{"formula": "gallium dangling bond back-bonded to three nitrogen atoms near the interface of Si3N4 on polar Al0.25Ga0.75N faces", "case": "0.6 Å into the Al0.25Ga0.75N from interface 1, the metal face, (0001), of Al0.25Ga0.75N against Si3N4, total charge +1, reaction: Ga-H + H on an anion → bare Ga + H2", "xc": "hybrid DFT (HSE06)", "remark": "one path at one site in one model; not checked against measurements", "forward barrier [eV]": 1.35, "reverse barrier [eV]": 0.40, "reaction energy (final less initial state) [eV]": 0.94}
{"formula": "slab model of the tetragonal HfO2 (001) surface (P42/nmc, free-standing, 3 cation layers)", "case": "clean slab with symmetry constraints, indexed to a 3.6 × 3.6 × 5.2 Å bulk cell", "xc": "HSE06 on r2SCAN+rVV10 geometries", "remark": "not checked against measurements", "energy of the crystal that it was cut from relative to the bulk monoclinic (P21/c) phase [meV per cation]": 154.7}
{"formula": "amorphous In-Ga-Zn-O (In:Ga:Zn = 3:1:1)", "case": "In atom (with a share of the trapped electrons; neighbours O at 2.13, 2.14, 2.18 and 2.22 Å; nearest metal In at 3.24 Å; 1.91 Å from the defect) at an O vacancy (charge 0; the missing O was bonded to 3 In; nearest metals In at 1.9 Å, In at 1.9 Å, In at 2.0 Å, Ga at 3.5 Å and In at 3.8 Å)", "xc": "LAK on r2SCAN geometries", "remark": "such values missed their lab check, which had only other elements; a learned potential made the glass", "quadrupole coupling C_Q of ¹¹⁵In [MHz]": 166, "field-gradient asymmetry η": 0.47}
{"formula": "gaseous SiH3Et", "case": "name: ethylsilane", "xc": "ωB97M-V without VV10//ωB97X-D3(BJ)", "remark": "not checked against measurements", "mean static electronic polarizability [Å³]": 8.20}
{"formula": "underdense amorphous InGaZnO4 of density 4.75 g/cm³", "case": "In atom (bonded to 5 O; 3.53 Å from the defect) at interstitial H (charge +1; as a hydroxyl; nearest metals In at 2.5 Å, In at 2.6 Å, In at 2.7 Å, Zn at 2.9 Å and Ga at 3.2 Å)", "xc": "LAK on r2SCAN geometries", "remark": "such values missed their lab check, which had only other elements; a learned potential made the glass", "quadrupole coupling C_Q of ¹¹⁵In [MHz]": -282}
{"formula": "bare Ru(0001)", "case": "surface Ru atom (bonded to H and 9 Ru; level with the adsorbate-free surface's top heavy atom; one of 2 alike) beside reacted HexSH (split into C6H13S (on Ru) and H (on Ru)), coverage 0.99 per nm²", "xc": "PBEsol ΔSCF on r2SCAN+rVV10 geometries", "remark": "its lab check passed, but had no case like this; other products may be lower", "core-level Ru 3d5/2 binding energy (from the Fermi level, calibrated to one measured line) [eV]": 279.68, "core-level Ru 3d5/2 binding-energy shift (relative to the substrate's own line) [eV]": -0.32}
{"formula": "electron-impact ion-pair formation from gas-phase CoH2 giving CoH⁺ and H⁻", "xc": "CCSD(T)//ωB97X-D3(BJ)", "remark": "not checked against measurements", "thermochemical threshold energy at 0 K [eV]": 9.71}
{"formula": "solid Ti(C7H10FSi)Cl3 (C7H10FSi has SMILES C[Si](C)(F)[c-]1cccc1)", "case": "P-1 molecular crystal with 4 formula units in the primitive unit cell", "xc": "PBE0-D4//rev-vdW-DF2", "remark": "the same calculation in rev-vdW-DF2 missed its lab check on differences between like compounds", "static sublimation energy (no vibrations) [kJ/mol]": 98.6, "sublimation enthalpy at 298 K (estimated as the static energy minus 2RT) [kJ/mol]": 93.6, "D4 dispersion part of the static sublimation energy [kJ/mol]": 94.2}
{"formula": "otherwise H-covered GaN(0001)-2×2 with N adatoms", "case": "reaction NH2* + H* → NH3(g) (recombinative desorption) at an adatom and the nearest rest atom (N-H and Ga-NH2), 1.05 nm² cell", "xc": "rev-vdW-DF2//r2SCAN+rVV10", "remark": "not checked against measurements", "reaction energy (to the separated products) [eV]": 2.92, "reaction energy (to the adsorbed products, before desorption) [eV]": 1.50, "desorption energy of the gaseous product [eV]": 1.42}
{"formula": "antipolar Pbca-ZrO2 with 6.25% of the host cations replaced by indium and 6.25% by niobium", "case": "stress-free, Zr28In2Nb2O64 SQS supercell, one configuration", "xc": "HSE06 on r2SCAN+rVV10 geometries", "remark": "not checked against measurements", "energy relative to the polar Pca21 phase [meV per formula unit]": -3.6}
{"formula": "fluorinated α-phase Al2O3(0001) with 15.3 F per square nanometre", "case": "ligand transfer F* + CCl4 → Cl* + CFCl3, which hands Cl to a top Al atom (originally bonded to 3 O and 3 F), 1.37 nm^2 surface supercell", "xc": "rev-vdW-DF2//r2SCAN+rVV10", "remark": "not checked against measurements; a surface atom is also pulled from its site; the product has a lower form", "reaction energy (from the separated reactants to the separated products) [eV]": 2.33, "desorption energy of the gaseous product [eV]": 0.28}
{"formula": "fivefold site of GaF3(01-12)", "case": "reaction Ga(OCH3)2* + F* + CH3OH(g) → Ga(OCH3)3* + HF(g) at a top Ga atom (originally bonded to 5 F), 2.01 nm^2 surface supercell", "xc": "HSE06-D3(BJ)//r2SCAN+rVV10", "remark": "not checked against measurements; a state may be metastable", "reaction energy of the ligand's uptake [eV]": 0.65}
{"formula": "amorphous In-Ga-O with In:Ga = 2:1", "case": "Ga atom (bonded to 4 O; 2.35 Å from the defect) at interstitial H (charge -1; as a hydroxyl; nearest metals Ga at 2.3 Å, In at 2.6 Å, Ga at 2.7 Å, In at 3.0 Å and Ga at 3.5 Å)", "xc": "LAK on r2SCAN geometries", "remark": "such values missed their lab check; a learned potential made the glass; it may ionize in a larger cell; metals trap two of the electrons, and in HSE06 such forms are almost never as stable as charge +1; includes a lasting rearrangement of the glass; the sign means little, as η is near 1", "quadrupole coupling C_Q of ⁷¹Ga [MHz]": -14.2}
{"formula": "Si_Ni substitutional defect in the first atomic layer of the Ni-terminated δ-Ni2Si(100) surface", "case": "axes chosen so that b < a < c", "xc": "r2SCAN+rVV10 on rescaled rev-vdW-DF2 geometries", "remark": "the same calculation in rev-vdW-DF2 missed its lab check on pure metals; the clean slab may be magnetic", "substitution energy (Si taken from solid Si, Ni returned to ferromagnetic solid Ni) [eV]": -0.16}
{"formula": "amorphous SiO2 surface bearing 4.1 OH groups per nm²", "case": "reaction O-H* + Ru(tmm)(CO)3 → O-Ru(CO)3(tmm·H)* (Ru(tmm)(CO)3 = tricarbonyl(trimethylenemethane)ruthenium) at a full inhibitor layer of 1,3-dimethylimidazol-2-ylidene (bound by IMe + H* → C5H9N2*; 0.7 per nm²), 1.45 nm² slab cell, gas phase at 10 Pa", "xc": "transition-state theory on ωB97M-V//r2SCAN+rVV10", "remark": "not checked against measurements; one patch of a glass that a learned potential made; the product can fall back, so it assumes a further step that takes 1 s; the slab has a lower form; with estimated vibrations", "log10 of the net rate per site in s⁻¹, ignoring competing reactions (150 °C)": -10.1, "log10 of the net rate per site in s⁻¹, ignoring competing reactions (250 °C)": -9.2, "log10 of the net rate per site in s⁻¹, ignoring competing reactions (350 °C)": -10.0}
{"formula": "a-Al2SiO5", "case": "one H2 molecule, lowest-energy site in one cell, centered 2.57 Å from the nearest atom of the pristine glass, shortest contact H–O 2.38 Å", "xc": "r2SCAN+rVV10", "remark": "not checked against measurements; a learned potential made the glass", "solution energy (from the free gas, negative if bound) [eV]": 0.03, "zero-point correction to the solution energy [eV]": 0.11}
{"formula": "zinc-blende Si0.5Ge0.5", "case": "Cr-on-Si substitution (CrSi), ordered alloy, total magnetic moment 2 μB for q = 0 and 3 μB for q = -1", "xc": "HISS", "remark": "may be a broken-symmetry spin state; such barriers missed their lab check, and real ones can be far lower", "Marcus capture barrier (electron capture at charge 0) [eV]": 0.37, "Marcus capture barrier (hole capture at charge -1) [eV]": 0.70}
{"formula": "*NH2NH → *NH2N + *H on the N/Ti-terminated TiN(100) facet", "xc": "optB88-vdW//rev-vdW-DF2", "remark": "the same calculation in rev-vdW-DF2 missed its lab check", "activation barrier from the adsorbed reactant [eV]": 1.54}
{"formula": "bare tungsten(110)", "case": "reaction HfCp2Cl2 → Hf(C5H5)2Cl* + Cl* (HfCp2Cl2 = dichlorobis(cyclopentadienyl)hafnium), simulation cell cross-section 1.13 nm²", "xc": "r2SCAN+rVV10", "remark": "not checked against measurements", "reaction energy (from the separated reactants to the adsorbed products, with the surface annealed) [eV]": -2.80}
{"formula": "dissociation step *Al(C2H5)I → *AlI + *C2H5 on the (111) facet of Al3Sc terminated by both Al and Sc", "xc": "harmonic transition-state theory on RPBE//rev-vdW-DF2", "log10 of the forward rate constant in s⁻¹ (200 °C)": -1.3, "log10 of the forward rate constant in s⁻¹ (300 °C)": 1.0, "log10 of the forward rate constant in s⁻¹ (400 °C)": 2.6, "log10 of the backward rate constant in s⁻¹ (300 °C, per site at unit coverages)": 5.0}
{"formula": "the gas-phase dissociative electron attachment e⁻ + AsH2(SiH3) → AsH2⁻ + SiH3", "xc": "CCSD(T)//ωB97X-D3(BJ)", "remark": "not checked against measurements", "thermochemical threshold energy at 0 K [eV]": 1.49}
{"formula": "MoSi2", "sg": "I4/mmm", "case": "slip by [100] on (013), between atomic planes 2.00 Å apart", "xc": "DFT (r2SCAN)", "slip vector length [Å]": 3.202}
{"formula": "gaseous CF3CH2OH", "case": "name: 2,2,2-trifluoroethanol", "xc": "ωB97M-V//ωB97X-D3(BJ)", "vertical ionization energy [eV]": 11.69, "adiabatic ionization energy [eV]": 10.95}
{"formula": "amorphous SiOC (9 at.% C, no H, modeled as Si42C10O64)", "case": "one CH4 molecule", "xc": "transition-state theory on r2SCAN on r2SCAN+rVV10 geometries", "remark": "not checked against measurements; the glass is a bond-switching model; may hold only below about 10^5 Pa; uncertain by an order of magnitude or more; a real film may be far more permeable", "log10 of the permeability in mol/(m s Pa) (dilute gas, 25 °C, median over 5 cells)": -41.8}